Calculated properties

LuCuSe2 (space group P21/c) was studied in r2SCAN+rVV10, where its ΔH_f equals -1.33 eV/atom. Within r²SCAN, cubic RhPd3Zn4 (space group Im-3m) is found to have an incompressibility of 171 GPa. BiF3 (space group Fm-3m) was studied in r²SCAN, where its ΔH_f equals -2.40 eV/atom. Experimentally, it has a formation enthalpy of -904 kJ/mol, or -2.34 eV/atom (cubic). Within r2SCAN+rVV10, monoclinic W2O3Cl4 (space group C2/m) is found to have a theoretical density of 5.16 g cm⁻³, a signed distance to the hull of all other phases (positive above) of 28 meV/atom, a cohesive energy of 5.06 eV/atom and a DOS(E_F) of 0.21 per eV per atom. Within r2SCAN+U, monoclinic FeMoO(PO4) (space group C2/c) is found to have a mean atomic volume of 12.0 Å³/atom. Within r²SCAN, Ba2YPaO6 (space group Fm-3m) is found to have a theoretical density of 6.73 g cm⁻³, a signed distance to the hull of all other phases (positive above) of 33 meV/atom and a cohesive energy of 6.77 eV/atom. trigonal Y2CBr2 (space group P3m1) was studied in r2SCAN+rVV10, where its mean atomic volume equals 23.6 Å³/atom. Mo(OH)3 (space group P-1) was studied in GGA-PBE, where its ΔH_f equals -1.16 eV/atom.